First-principles data

Task: estimate the PET-OMAD-S (machine-learned potential) result for BiSc3Te2 [#139].
Answer: single-crystal elastic constant C44 22.02 GPa, polycrystalline Poisson's ratio ν (Hill average) 0.280, longitudinal sound velocity vl (polycrystalline) 4.238 km s⁻¹, polycrystalline transverse sound velocity 2.343 km s⁻¹ and Debye temperature from elastic wave velocities 266.2 K

Q: What does MACE-MPA-0 (machine-learned potential) give for AgAl3Ni2 [#123]?
A: The single-crystal elastic constant C44 is 48.29 GPa, the polycrystalline Poisson's ratio ν (Hill average) is 0.329, the longitudinal sound velocity vl (polycrystalline) is 5.492 km s⁻¹, the polycrystalline transverse sound velocity is 2.772 km s⁻¹ and the Debye temperature from elastic wave velocities is 389.1 K.

Task: estimate the PET-OMat-S (machine-learned potential) result for Cd2S3TeZn2 [#160].
Answer: single-crystal elastic constant C44 14.45 GPa, polycrystalline Poisson's ratio ν (Hill average) 0.341, longitudinal sound velocity vl (polycrystalline) 3.955 km s⁻¹, polycrystalline transverse sound velocity 1.942 km s⁻¹ and Debye temperature from elastic wave velocities 221.4 K

Task: estimate the PET-OMAD-S (machine-learned potential) result for In5Te2SeS2 [R-3m].
Answer: single-crystal elastic constant C44 22.18 GPa, polycrystalline Poisson's ratio ν (Hill average) 0.345, longitudinal sound velocity vl (polycrystalline) 3.449 km s⁻¹, polycrystalline transverse sound velocity 1.677 km s⁻¹ and Debye temperature from elastic wave velocities 191.4 K

Task: estimate the PET-MAD-S 1.6 (machine-learned potential) result for AlAs5Ga4InN [#143].
Answer: single-crystal elastic constant C44 35.64 GPa, highest zone-center phonon frequency of the computed cell 601.3 cm^-1, excess enthalpy over a mechanical mixture of P3 InGa4AlN6 and P3 InGa4AlAs6 102.1 meV/atom, polycrystalline Poisson's ratio ν (Hill average) 0.258, Vickers hardness (empirical model) 6.434 GPa and longitudinal sound velocity vl (polycrystalline) 4.967 km s⁻¹

Q: What does PET-OMat-S (machine-learned potential) give for NbNiP2 [#194]?
A: The single-crystal elastic constant C44 is 122.3 GPa, the polycrystalline Poisson's ratio ν (Hill average) is 0.249, the longitudinal sound velocity vl (polycrystalline) is 6.961 km s⁻¹, the polycrystalline transverse sound velocity is 4.023 km s⁻¹ and the Debye temperature from elastic wave velocities is 548.7 K.

Task: estimate the PET-OMat-S (machine-learned potential) result for AgCuSc4 [#123].
Answer: single-crystal elastic constant C44 44.87 GPa, polycrystalline Poisson's ratio ν (Hill average) 0.310, longitudinal sound velocity vl (polycrystalline) 4.734 km s⁻¹, polycrystalline transverse sound velocity 2.486 km s⁻¹ and Debye temperature from elastic wave velocities 300.2 K

Task: estimate the PET-OMat-S (machine-learned potential) result for Ge3RhSr [#107].
Answer: single-crystal elastic constant C44 32.27 GPa, polycrystalline Poisson's ratio ν (Hill average) 0.342, longitudinal sound velocity vl (polycrystalline) 4.170 km s⁻¹, polycrystalline transverse sound velocity 2.043 km s⁻¹ and Debye temperature from elastic wave velocities 249.0 K

Q: What does GGA-PBEsol give for GeNiO3 [#148]?
A: The single-crystal elastic constant C44 is 89.20 GPa, the largest atomic spin magnetic moment is 1.568 μB, the polycrystalline Poisson's ratio ν (Hill average) is 0.301, the longitudinal sound velocity vl (polycrystalline) is 7.362 km s⁻¹, the polycrystalline transverse sound velocity is 3.924 km s⁻¹ and the Debye temperature from elastic wave velocities is 615.0 K.

Q: What does PET-OMat-S (machine-learned potential) give for Bi2PtSr6 [#189]?
A: The single-crystal elastic constant C44 is 16.72 GPa, the polycrystalline Poisson's ratio ν (Hill average) is 0.272, the longitudinal sound velocity vl (polycrystalline) is 2.891 km s⁻¹, the polycrystalline transverse sound velocity is 1.618 km s⁻¹ and the Debye temperature from elastic wave velocities is 160.7 K.

Q: What does SevenNet-l3i5 (machine-learned potential) give for U2SbN2 [I4/mmm]?
A: The single-crystal elastic constant C44 is 38.36 GPa, the polycrystalline Poisson's ratio ν (Hill average) is 0.315, the longitudinal sound velocity vl (polycrystalline) is 3.627 km s⁻¹, the polycrystalline transverse sound velocity is 1.886 km s⁻¹ and the Debye temperature from elastic wave velocities is 237.4 K.

Q: What does PET-OMat-S (machine-learned potential) give for Ti2Ga5 [P4/mbm]?
A: The single-crystal elastic constant C44 is 62.63 GPa, the polycrystalline Poisson's ratio ν (Hill average) is 0.252, the longitudinal sound velocity vl (polycrystalline) is 4.940 km s⁻¹, the polycrystalline transverse sound velocity is 2.843 km s⁻¹ and the Debye temperature from elastic wave velocities is 366.6 K.

Task: estimate the MACE-MPA-0 (machine-learned potential) result for CMo2NTa2 [#164].
Answer: single-crystal elastic constant C44 38.67 GPa, polycrystalline Poisson's ratio ν (Hill average) 0.384, longitudinal sound velocity vl (polycrystalline) 5.525 km s⁻¹, polycrystalline transverse sound velocity 2.400 km s⁻¹ and Debye temperature from elastic wave velocities 342.3 K

Task: estimate the MACE-MPA-0+D3(BJ) (machine-learned potential) result for O4PtTi [#109].
Answer: single-crystal elastic constant C44 80.88 GPa, polycrystalline Poisson's ratio ν (Hill average) 0.375, longitudinal sound velocity vl (polycrystalline) 6.213 km s⁻¹, polycrystalline transverse sound velocity 2.781 km s⁻¹ and Debye temperature from elastic wave velocities 421.9 K

Q: What does PET-OMat-S (machine-learned potential) give for ZrZnGa2 [P4/mmm]?
A: The single-crystal elastic constant C44 is 51.78 GPa, the polycrystalline Poisson's ratio ν (Hill average) is 0.263, the longitudinal sound velocity vl (polycrystalline) is 4.856 km s⁻¹, the polycrystalline transverse sound velocity is 2.754 km s⁻¹ and the Debye temperature from elastic wave velocities is 355.0 K.

Q: What does PET-MAD-S 1.6 (machine-learned potential) give for Cu3S8Ti3 [#166]?
A: The single-crystal elastic constant C44 is 17.80 GPa, the polycrystalline Poisson's ratio ν (Hill average) is 0.365, the longitudinal sound velocity vl (polycrystalline) is 5.667 km s⁻¹, the polycrystalline transverse sound velocity is 2.616 km s⁻¹ and the Debye temperature from elastic wave velocities is 336.5 K.

Task: estimate the PET-OMat-S+D3(BJ) (machine-learned potential) result for Mg2STe4Zn3 [#160].
Answer: single-crystal elastic constant C44 14.37 GPa, polycrystalline Poisson's ratio ν (Hill average) 0.340, longitudinal sound velocity vl (polycrystalline) 3.841 km s⁻¹, polycrystalline transverse sound velocity 1.890 km s⁻¹ and Debye temperature from elastic wave velocities 208.5 K

Task: estimate the PET-OMat-S (machine-learned potential) result for HfSn2Ta2Zr [#42].
Answer: single-crystal elastic constant C44 29.23 GPa, polycrystalline Poisson's ratio ν (Hill average) 0.355, longitudinal sound velocity vl (polycrystalline) 4.041 km s⁻¹, polycrystalline transverse sound velocity 1.916 km s⁻¹ and Debye temperature from elastic wave velocities 231.9 K

Q: What does rigid-ion Morse (force field) give for strontium zinc oxide [#152]?
A: The single-crystal elastic constant C44 is 26.30 GPa, the polycrystalline Poisson's ratio ν (Hill average) is 0.364, the longitudinal sound velocity vl (polycrystalline) is 4.932 km s⁻¹, the polycrystalline transverse sound velocity is 2.278 km s⁻¹ and the Debye temperature from elastic wave velocities is 306.6 K.

Experiment gives Ge (Fd-3m) a Poisson's ratio of 0.28, a microindentation hardness of 7.644 GPa, a longitudinal speed of sound of 5400 m/s (low frequency) and a transverse speed of sound of 3.1 km/s (293 K). Experiment gives Ge (diamond structure, Fd-3m) a Debye temperature of 370 K (approximate value).
Task: estimate the r²SCAN result for ST12 germanium.
Answer: single-crystal elastic constant C44 57.00 GPa, polycrystalline Poisson's ratio ν (Hill average) 0.165, Vickers hardness (empirical model) 8.343 GPa, longitudinal sound velocity vl (polycrystalline) 4.885 km s⁻¹, polycrystalline transverse sound velocity 3.095 km s⁻¹ and Debye temperature from elastic wave velocities 367.9 K

Task: estimate the HSE06 result for AgBa2O6Sb [#87].
Answer: single-crystal elastic constant C44 20.36 GPa, polycrystalline Poisson's ratio ν (Hill average) 0.335, longitudinal sound velocity vl (polycrystalline) 4.936 km s⁻¹, polycrystalline transverse sound velocity 2.459 km s⁻¹ and Debye temperature from elastic wave velocities 336.8 K

Task: estimate the SevenNet-0 (machine-learned potential) result for AgAuSc [#123].
Answer: single-crystal elastic constant C44 30.28 GPa and polycrystalline Poisson's ratio ν (Hill average) 0.386

Q: What does PET-OMAD-S+D3(BJ) (machine-learned potential) give for As2Au3KNa2 [#166]?
A: The single-crystal elastic constant C44 is 18.39 GPa, the polycrystalline Poisson's ratio ν (Hill average) is 0.307, the longitudinal sound velocity vl (polycrystalline) is 2.892 km s⁻¹, the polycrystalline transverse sound velocity is 1.526 km s⁻¹ and the Debye temperature from elastic wave velocities is 181.7 K.

Task: estimate the MEAM (force field) result for AgCu9 [P4/mmm].
Answer: single-crystal elastic constant C44 90.53 GPa, polycrystalline Poisson's ratio ν (Hill average) 0.332, longitudinal sound velocity vl (polycrystalline) 4.816 km s⁻¹, polycrystalline transverse sound velocity 2.414 km s⁻¹ and Debye temperature from elastic wave velocities 349.0 K

Task: estimate the PET-OMat-S (machine-learned potential) result for Ir3Ti4V [#139].
Answer: single-crystal elastic constant C44 80.12 GPa, polycrystalline Poisson's ratio ν (Hill average) 0.322, longitudinal sound velocity vl (polycrystalline) 5.194 km s⁻¹, polycrystalline transverse sound velocity 2.663 km s⁻¹ and Debye temperature from elastic wave velocities 361.0 K

Q: What does PET-MAD-S 1.6 (machine-learned potential) give for Mo3Ta2V [#123]?
A: The single-crystal elastic constant C44 is 54.74 GPa, the polycrystalline Poisson's ratio ν (Hill average) is 0.328, the longitudinal sound velocity vl (polycrystalline) is 4.742 km s⁻¹, the polycrystalline transverse sound velocity is 2.397 km s⁻¹ and the Debye temperature from elastic wave velocities is 317.0 K.

Task: estimate the PET-OMAD-S (machine-learned potential) result for Ge3Nb4Ti [#140].
Answer: single-crystal elastic constant C44 68.94 GPa, polycrystalline Poisson's ratio ν (Hill average) 0.272, longitudinal sound velocity vl (polycrystalline) 5.856 km s⁻¹, polycrystalline transverse sound velocity 3.277 km s⁻¹ and Debye temperature from elastic wave velocities 430.4 K

Q: What does optB88-vdW give for AlIrRhZn [#216]?
A: The single-crystal elastic constant C44 is 107.4 GPa, the polycrystalline Poisson's ratio ν (Hill average) is 0.291, the longitudinal sound velocity vl (polycrystalline) is 5.310 km s⁻¹, the polycrystalline transverse sound velocity is 2.885 km s⁻¹ and the Debye temperature from elastic wave velocities is 399.3 K.

Q: What does PET-OMat-S (machine-learned potential) give for BeTl2SiTe4 [I-42m]?
A: The single-crystal elastic constant C44 is 10.73 GPa, the polycrystalline Poisson's ratio ν (Hill average) is 0.274, the longitudinal sound velocity vl (polycrystalline) is 2.454 km s⁻¹, the polycrystalline transverse sound velocity is 1.369 km s⁻¹ and the Debye temperature from elastic wave velocities is 145.1 K.

Q: What does HSE06 give for Bi2Ca2CsK [#99]?
A: The single-crystal elastic constant C44 is 4.51 GPa, the polycrystalline Poisson's ratio ν (Hill average) is 0.293, the longitudinal sound velocity vl (polycrystalline) is 2.550 km s⁻¹, the polycrystalline transverse sound velocity is 1.380 km s⁻¹ and the Debye temperature from elastic wave velocities is 130.2 K.

Q: What does MACE-MPA-0 (machine-learned potential) give for In4MgPt [#140]?
A: The single-crystal elastic constant C44 is 21.98 GPa, the polycrystalline Poisson's ratio ν (Hill average) is 0.319, the longitudinal sound velocity vl (polycrystalline) is 3.322 km s⁻¹, the polycrystalline transverse sound velocity is 1.714 km s⁻¹ and the Debye temperature from elastic wave velocities is 202.3 K.

Task: estimate the EAM (force field) result for Pd2Ag2Al [I4/mmm] (remark: doubtful: it relaxed to a cell whose proportions differ from the given one's by over 8%).
Answer: single-crystal elastic constant C44 52.95 GPa, polycrystalline Poisson's ratio ν (Hill average) 0.358, longitudinal sound velocity vl (polycrystalline) 4.334 km s⁻¹, polycrystalline transverse sound velocity 2.040 km s⁻¹ and Debye temperature from elastic wave velocities 271.7 K